[r²SCAN+D3(BJ)] Sb2InSn (#123), -2% biaxial strain in the (001) plane: mean in-plane stress, positive in tension = -3.615 GPa
[GGA-PBEsol] Hg2CdS2Se (#160), -2.25% biaxial strain in the (0001) plane, other dimensions held: energy relative to the unstrained cell = 11.80 meV/atom, mean in-plane stress, positive in tension = -3.191 GPa
[LAK] Nb2Ta2CN3 (#8), -1% uniaxial strain along [100]: density of states within about 0.2 eV of the Fermi level = 0.313 states/eV per atom
[r2SCAN meta-GGA] MnMgRb2F6 (#123), +1% biaxial strain in the (001) plane (remark: not the ground state): largest spin moment on one atom = 4.620 μB, energy relative to the unstrained cell = 0.944 meV/atom, mean in-plane stress, positive in tension = 1.398 GPa
[DFT-LDA] Cu3TeF8 (C222): calculated band gap = 0.0 eV
[PBEsol+DMFT] Pt4Cr (#87) (remark: not the ground state): largest lasting moment of a d shell in the paramagnet = 2.672 μB, largest instantaneous moment of a d shell = 3.188 μB
[r2SCAN meta-GGA] AlMo6Si (#123): density of states within about 0.2 eV of the Fermi level = 0.755 states/eV per atom
[HSE06 hybrid DFT] SnBa5S6 (#12), +3% biaxial strain in the (100) plane: volume = 32 Å³ per atom
[HSE06 hybrid DFT] Cs2MnF2I4 (I4/mmm): magnetic moment = 0.3 μB per atom
[HSE06 hybrid DFT] Bi3Sn2Au6Sb (#38), +0.8% uniaxial strain along [001]: density of states within about 0.4 eV of the Fermi level = 0.349 states/eV per atom, energy relative to the unstrained cell = 0.399 meV/atom, uniaxial stress, positive in tension = 0.749 GPa
[MACE-MPA-0 (machine-learned potential)] LiCa5Cd5Sn (Imm2): bulk modulus = 27 GPa
[DFT-LDA] Mg2As2O7 (magnesium pyroarsenate) (#2) (remark: doubtful: it includes the strain energy of another functional's geometry): formation energy = -2.1 eV per atom
[r²SCAN+D3(BJ)] CdTeSe2 (C2/m): volume = 26 Å³ per atom
[MS2] boron subarsenide (B6As), +2.25% shear strain between [0001] and [11-20]: hole mass (harmonic mean over directions) = 0.577 m_e, energy relative to the unstrained cell = 2.721 meV/atom, shear stress = 4.221 GPa
[PET-OMat-S (machine-learned potential)] RhFeMnGe (#216) (remark: without LO-TO splitting): highest zone-center phonon = 240 cm⁻¹
[PET-OMat-S (machine-learned potential)] InZr3C2 (P63/mmc): lowest optical phonon at the zone centre (negative if imaginary) = 42.81 cm⁻¹